DFT results

The (010) surface of Cs2Ge3Te5 (space group C2/m) (4.3 Å thick) was studied in r2SCAN, where its surface energy γ equals 0.16 J m⁻². Sb substituting for Te (4-fold site) in CsAlTe2 (space group C2) (1 in 16) was studied in PBEsol, where its lattice constant a equals 13.67 Å, its unit cell dimension b equals 7.830 Å, its unit cell dimension c equals 6.625 Å, its mean dopant-site bond length (CN = 2) equals 2.661 Å and its per-atom volume change ΔV/V0 equals -3.039 %. Within r²SCAN+SOC, Ta2Pd9Zn (space group P4/mmm) (remark: doubtful) is found to have a N(E) within ~0.4 eV of EF of 0.406 states/eV per atom. Neutral manganese on the cobalt site in MnFe4Co (space group P3m1) (54-atom simulation cell) was studied in MS-PBEl, where its N(E) within ~0.4 eV of EF equals 1.258 states/eV per atom. A substitutional silver impurity at the palladium site (4-fold site) in CePd2Al2 (space group Cmme) (1-in-12 replacement) was studied in PBEsol+D3(BJ), where its N(E) within ~0.4 eV of EF equals 2.055 states/eV per atom, its spin polarization near EF equals 39.29 %, its total spin moment ms of the cell equals 4.027 μB and its max. atomic spin moment ms equals 0.564 μB. Within r2SCAN, a neutral vacant tellurium site (next to 3 Be and 1 Zn) in Be3HgZn2Te6 (space group P3m1) (pure-element reservoirs, 36-atom supercell) is found to have an E_f of 3.92 eV. The (010) surface of K2CdSbH (space group P21/m) (7.2 Å film) was studied in HSE06, where its calculated minimum direct energy gap equals 1.844 eV. Within MS1, a substitutional iron impurity at the silver site in AgAlS2 (space group P3m1) (1-in-9 replacement) (remark: doubtful: it includes the strain energy of another functional's geometry) is found to have a ΔE_sub of 0.72 eV. A neutral Se interstitial in La6SnP2Se3 (space group P-1) (36-atom cell) was studied in r²SCAN+SOC, where its N(E) within ~0.4 eV of EF equals 0.356 states/eV per atom. Within PBEsol, the (11-20) surface of NaInSe2 (space group R-3m) (9.9 Å thick) is found to have a CBM depth below vacuum of 3.95 eV. A film with its surfaces parallel to the (101) planes of CrAl4 (thickness ≈ 12 Å, indexed as {215} in the underlying tetragonal cell, Au substituted for the outermost Al) was studied in r2SCAN, where its total magnetic moment per atom equals 0.63 Bohr magnetons per atom. The (10-10) surface of Mg3NiIn3Ge2 (space group P-62m) (6.3 Å thick) was studied in r2SCAN, where its N(E) within ~0.2 eV of EF equals 0.453 states/eV per atom. A substitutional carbon impurity at the nitrogen site in Zn2GeSiN4 (space group I-42m) (1-in-16 replacement) was studied in r2SCAN (remark: doubtful: the k-mesh, or the interpolation on it, may be too coarse), where its total spin moment ms of the cell equals 0.500 μB and its max. atomic spin moment ms equals 0.197 μB. Within HSE06+D3(BJ), W2V2S2Te5Se (space group Cm) is found to have a N(E) within ~0.4 eV of EF of 0.338 states/eV per atom. The (10-11) surface of ilmenite-type MgGeO3 (space group R-3) (8.2 Å film) was studied in PBEsol, where its surface energy γ equals 1.70 J m⁻². As substituting for Ge (site 5 of 8) in Sn3Si5Ge8 (space group R3m) (1 in 24) was studied in HSE12s, where its N(E) within ~0.4 eV of EF equals 0.116 states/eV per atom.